DFT-r2SCAN predicts that La3GaSi3 (space group Imm2) has a Vzz at the Ga nucleus of -2.62 ×10²¹ V/m², a ηQ(Ga) of 0.29, a magnitude of e²qQ/h at the Ga site of 10.8 MHz and a position of the highest-frequency peak in the gallium NQR spectrum of 5.50 MHz.
DFT-r2SCAN gives SrZnOSe (space group P212121) a Vzz at the Se nucleus of 13.8 ×10²¹ V/m² and a ηQ(Se) of 0.83.
r2SCAN+rVV10 predicts that Cs3Nb2I9 (space group P63/mmc) has a Vzz at the Nb nucleus of -9.70 ×10²¹ V/m², a ηQ(Nb) of 0.02, a magnitude of e²qQ/h at the Nb site of 75.0 MHz and a position of the highest-frequency peak in the niobium NQR spectrum of 12.5 MHz.
r2SCAN+rVV10 gives C4H5ClN2O4 (space group P21/c) a Vzz at the Cl nucleus of 0.30 ×10²¹ V/m², a ηQ(Cl) of 0.58, a magnitude of e²qQ/h at the Cl site of 0.584 MHz and a position of the highest-frequency peak in the chlorine NQR spectrum of 0.308 MHz.
DFT-r2SCAN predicts that Dy4FeGa12 (space group Im-3m) has a Vzz at the Fe nucleus of 0.00 ×10²¹ V/m².
DFT-r2SCAN predicts that Hf2Zn3Ga3 (space group Pmmm) has a Vzz at the Hf nucleus of 1.29 ×10²¹ V/m², a ηQ(Hf) of 0.86, a magnitude of e²qQ/h at the Hf site of 105 MHz and a position of the highest-frequency peak in the hafnium NQR spectrum of 20.8 MHz.
r2SCAN+rVV10 predicts that Ba2CeCdS5 (space group Cmc21) has a Vzz at the Ce nucleus of 9.55 ×10²¹ V/m², a ηQ(Ce) of 0.09, a Vzz at the Cd nucleus of 16.7 ×10²¹ V/m² and a ηQ(Cd) of 0.42.
DFT-r2SCAN predicts that TiAgIn2 (space group P4/mmm) has a Vzz at the In nucleus of 12.0 ×10²¹ V/m², a ηQ(In) of 0.12, a magnitude of e²qQ/h at the In site of 224 MHz and a position of the highest-frequency peak in the indium NQR spectrum of 37.3 MHz.
r2SCAN+rVV10 gives MnSnTe2 (space group R-3m) a Vzz at the Te nucleus of 5.02 ×10²¹ V/m² and a ηQ(Te) of 0.00.
r2SCAN+U gives CuMgP2O7 (space group P-1) a Vzz at the Cu nucleus of -17.6 ×10²¹ V/m², a ηQ(Cu) of 0.36, a magnitude of e²qQ/h at the Cu site of 93.4 MHz, a position of the highest-frequency peak in the copper NQR spectrum of 47.7 MHz, a Vzz at the Mg nucleus of 1.24 ×10²¹ V/m² and a ηQ(Mg) of 0.47.
DFT-r2SCAN gives ErTaO4 (space group C2/c) a Vzz at the Ta nucleus of -26.1 ×10²¹ V/m², a ηQ(Ta) of 0.25, a magnitude of e²qQ/h at the Ta site of 1998 MHz and a position of the highest-frequency peak in the tantalum NQR spectrum of 425 MHz.
r2SCAN+rVV10 predicts that LiSnN (space group C2/m) has a Vzz at the Li nucleus of 0.15 ×10²¹ V/m², a ηQ(Li) of 0.35, a magnitude of e²qQ/h at the Li site of 0.147 MHz, a position of the highest-frequency peak in the lithium NQR spectrum of 0.075 MHz, a Vzz at the Sn nucleus of -23.4 ×10²¹ V/m² and a ηQ(Sn) of 0.38.
DFT-r2SCAN gives Mg2RuSi (space group P63/mmc) a Vzz at the Mg nucleus of -0.35 ×10²¹ V/m², a ηQ(Mg) of 0.00, a magnitude of e²qQ/h at the Mg site of 1.70 MHz, a position of the highest-frequency peak in the magnesium NQR spectrum of 0.510 MHz, a Vzz at the Ru nucleus of -6.32 ×10²¹ V/m² and a ηQ(Ru) of 0.00.
r2SCAN+U gives Ac2FeSnO6 (space group P21/c) a Vzz at the Fe nucleus of 16.8 ×10²¹ V/m², a ηQ(Fe) of 0.18, a Vzz at the Ac nucleus of -24.4 ×10²¹ V/m², a ηQ(Ac) of 0.64, a Vzz at the Sn nucleus of 2.67 ×10²¹ V/m² and a ηQ(Sn) of 0.53.
DFT-r2SCAN predicts that YCo4Zn8 (space group I4/mmm) has a Vzz at the Y nucleus of 8.40 ×10²¹ V/m², a ηQ(Y) of 0.00, a Vzz at the Co nucleus of 2.14 ×10²¹ V/m², a ηQ(Co) of 0.87, a magnitude of e²qQ/h at the Co site of 21.8 MHz and a position of the highest-frequency peak in the cobalt NQR spectrum of 4.28 MHz.
DFT-r2SCAN gives LaScGe3 (space group P63/mmc) a Vzz at the La nucleus of 3.76 ×10²¹ V/m², a ηQ(La) of 0.00, a magnitude of e²qQ/h at the La site of 18.7 MHz, a position of the highest-frequency peak in the lanthanum NQR spectrum of 4.01 MHz, a Vzz at the Sc nucleus of 0.36 ×10²¹ V/m² and a ηQ(Sc) of 0.00.
r2SCAN+rVV10 gives C13H11ClF2N2O3 (space group P-1) a Vzz at the Cl nucleus of 34.4 ×10²¹ V/m², a ηQ(Cl) of 0.18, a magnitude of e²qQ/h at the Cl site of 68.0 MHz and a position of the highest-frequency peak in the chlorine NQR spectrum of 34.2 MHz.
DFT-r2SCAN predicts that SrMg2Sn2 (space group P21/m) has a Vzz at the Sr nucleus of 2.61 ×10²¹ V/m², a ηQ(Sr) of 0.06, a magnitude of e²qQ/h at the Sr site of 19.3 MHz and a position of the highest-frequency peak in the strontium NQR spectrum of 3.21 MHz.
DFT-r2SCAN gives Cu3N (space group Pm-3m) a Vzz at the Cu nucleus of -7.04 ×10²¹ V/m², a ηQ(Cu) of 0.00, a magnitude of e²qQ/h at the Cu site of 37.5 MHz, a position of the highest-frequency peak in the copper NQR spectrum of 18.7 MHz and a Vzz at the N nucleus of 0.00 ×10²¹ V/m².
DFT-r2SCAN predicts that Dy5Au2Bi (space group I4/mcm) has a Vzz at the Bi nucleus of -14.1 ×10²¹ V/m², a ηQ(Bi) of 0.00, a magnitude of e²qQ/h at the Bi site of 144 MHz and a position of the highest-frequency peak in the bismuth NQR spectrum of 24.0 MHz.
r2SCAN+rVV10 gives TlSrPS4 (space group Pnma) a Vzz at the Tl nucleus of 5.19 ×10²¹ V/m², a ηQ(Tl) of 0.74, a Vzz at the Sr nucleus of -3.16 ×10²¹ V/m², a ηQ(Sr) of 0.64, a magnitude of e²qQ/h at the Sr site of 23.3 MHz and a position of the highest-frequency peak in the strontium NQR spectrum of 3.75 MHz.
DFT-r2SCAN gives Ag2ZrF7 (space group C2/c) a Vzz at the Ag nucleus of 6.85 ×10²¹ V/m², a ηQ(Ag) of 0.25, a Vzz at the Zr nucleus of -6.09 ×10²¹ V/m², a ηQ(Zr) of 0.50, a magnitude of e²qQ/h at the Zr site of 25.9 MHz and a position of the highest-frequency peak in the zirconium NQR spectrum of 7.44 MHz.
r2SCAN+U gives Ba2Fe2O5 (space group C2/c) a Vzz at the Ba nucleus of 11.8 ×10²¹ V/m², a ηQ(Ba) of 0.87, a magnitude of e²qQ/h at the Ba site of 67.1 MHz, a position of the highest-frequency peak in the barium NQR spectrum of 37.6 MHz, a Vzz at the Fe nucleus of -8.53 ×10²¹ V/m² and a ηQ(Fe) of 0.17.
DFT-r2SCAN predicts that BiCdS2Cl (space group Pnma) has a Vzz at the Bi nucleus of -32.0 ×10²¹ V/m², a ηQ(Bi) of 0.10, a magnitude of e²qQ/h at the Bi site of 326 MHz, a position of the highest-frequency peak in the bismuth NQR spectrum of 54.3 MHz, a Vzz at the Cd nucleus of -7.74 ×10²¹ V/m² and a ηQ(Cd) of 0.28.
r2SCAN+rVV10 gives NH4TlCl4 (space group I41/a) a Vzz at the H nucleus of 3.04 ×10²¹ V/m², a ηQ(H) of 0.01, a magnitude of e²qQ/h at the H site of 0.210 MHz, a position of the highest-frequency peak in the hydrogen NQR spectrum of 0.158 MHz, a Vzz at the Cl nucleus of 20.3 ×10²¹ V/m² and a ηQ(Cl) of 0.08.
DFT-r2SCAN gives Mg2IrPd (space group P4/mmm) a Vzz at the Mg nucleus of 1.14 ×10²¹ V/m², a ηQ(Mg) of 0.84, a magnitude of e²qQ/h at the Mg site of 5.50 MHz, a position of the highest-frequency peak in the magnesium NQR spectrum of 1.49 MHz, a Vzz at the Pd nucleus of 3.94 ×10²¹ V/m² and a ηQ(Pd) of 0.00.
r2SCAN+U predicts that Mn2V3W(PO4)6 (space group P1) has a Vzz at the W nucleus of -34.7 ×10²¹ V/m² and a ηQ(W) of 0.04.
r2SCAN+U gives Y2NiFeO6 (space group P21/c) a Vzz at the Fe nucleus of 2.27 ×10²¹ V/m² and a ηQ(Fe) of 0.45.
DFT-r2SCAN gives Rb2Cd2O3 (space group P21/c) a Vzz at the Rb nucleus of 8.28 ×10²¹ V/m², a ηQ(Rb) of 0.50, a magnitude of e²qQ/h at the Rb site of 26.7 MHz, a position of the highest-frequency peak in the rubidium NQR spectrum of 13.9 MHz, a Vzz at the Cd nucleus of 9.27 ×10²¹ V/m² and a ηQ(Cd) of 0.12.
DFT-r2SCAN gives SrAu4Ga2Sn (space group R-3m) a Vzz at the Sr nucleus of -0.54 ×10²¹ V/m², a ηQ(Sr) of 0.00, a magnitude of e²qQ/h at the Sr site of 3.96 MHz, a position of the highest-frequency peak in the strontium NQR spectrum of 0.661 MHz, a Vzz at the Ga nucleus of 10.3 ×10²¹ V/m² and a ηQ(Ga) of 0.00.
r2SCAN+U gives NaLi2UCl6 (space group R3) a Vzz at the Na nucleus of 0.199 ×10²¹ V/m², a ηQ(Na) of 0.00, a magnitude of e²qQ/h at the Na site of 0.501 MHz and a position of the highest-frequency peak in the sodium NQR spectrum of 0.251 MHz.
r2SCAN+rVV10 predicts that Ba2PdAgSb2 (space group P-6m2) has a Vzz at the Ba nucleus of -3.24 ×10²¹ V/m², a ηQ(Ba) of 0.00, a magnitude of e²qQ/h at the Ba site of 18.5 MHz, a position of the highest-frequency peak in the barium NQR spectrum of 9.26 MHz, a Vzz at the Pd nucleus of 4.69 ×10²¹ V/m² and a ηQ(Pd) of 0.00.